Simulation summary

EAM (force field) gives L12 Ni$_3$Fe in Pm-3m, #221 ((001) plane strained biaxially by +2.4%) (remark: without LO-TO splitting) a maximum zone-center phonon frequency (no LO-TO splitting) of 310 1/cm.
WC predicts that GaInNAs in Pmn2$_1$, #31 has a mean density of states in a window of roughly ±0.2 eV centred on E$_F$ of 0.026 states/eV per atom.
PET-OMAD-S (machine-learned potential) gives PbGe$_5$ in P6$_3$mc, #186 a bulk modulus B$_0$ of 53 GPa.
HSE predicts that Ca$_6$Se$_3$O$_2$ in C2/m, #12 (remark: without LO-TO splitting) has a maximum zone-center phonon frequency (no LO-TO splitting) of 315 1/cm.
HSE predicts that Ag2ZnSiTe4 in I-4 has an average volume per atom of 30.1 Å3/atom.
r²SCAN gives NaCuHgSnS$_4$ in I-4, #82 a density ρ of 4.647 g/cm³, an average distance from each atom to its closest neighbor of 2.401 angstrom, a lattice parameter a of 5.794 angstrom, a unit cell dimension c of 11.37 angstrom and a mean distance between the sodium site and the 4 closest atoms of 2.672 angstrom.
TPSS gives Ru$_7$Rh in Fmm2, #42 a mean density of states in a window of roughly ±0.2 eV centred on E$_F$ of 0.820 states/eV per atom.
OFR2 gives SrRhSi$_3$ in I4mm, #107 an enthalpy of formation of -0.61 eV atom⁻¹.
r²SCAN gives W3NbGeSi7 in P4mm a mean density of states in a window of roughly ±0.4 eV centred on E$_F$ of 0.182 states/eV per atom.
GAM gives In$_3$AlAs$_2$Sb$_2$ in Pmm2, #25 (uniaxial [010] strain of +1%) a ΔE vs. the undeformed cell of 0.622 meV/atom and an axial stress under uniaxial loading (tensile positive) of 0.625 GPa.
PBEsol+DMFT gives SrNiGaGe$_2$ in I4mm, #107 a largest persistent d-electron local moment in the paramagnet of 0.025 μ_B, an instantaneous d-shell moment (maximum over sites) of 0.966 μ_B and a mass enhancement factor of 1.079.
r²SCAN gives YLuH$_4$ in P4/nmm, #129 (periodic 2/2 multilayer) a density ρ of 6.718 g/cm³, an average distance from each atom to its closest neighbor of 2.196 angstrom, a lattice parameter a of 3.598 angstrom, a unit cell dimension c of 10.23 angstrom, a mean interatomic distance between lutetium and its 8 nearest neighbouring atoms of 2.179 angstrom and a mean interatomic distance between yttrium and its 8 nearest neighbouring atoms of 2.236 angstrom.
PBEsol+SOC gives BaSe$_3$ in C2/m, #12 (remark: doubtful: it includes the strain energy of another functional's geometry) an enthalpy of formation of -1.02 eV atom⁻¹.
GAM predicts that Zn$_3$Pt$_6$CoNi$_2$ in C2/m, #12 has an enthalpy of formation of -0.31 eV atom⁻¹.
vdW-DF-cx gives SrCa$_3$TeS$_3$ in Amm2, #38 an enthalpy of formation of -2.12 eV atom⁻¹.
MACE-MPA-0 (machine-learned potential) gives V$_2$Tl in I4/mmm, #139 (remark: without LO-TO splitting) a maximum zone-center phonon frequency (no LO-TO splitting) of 216 1/cm.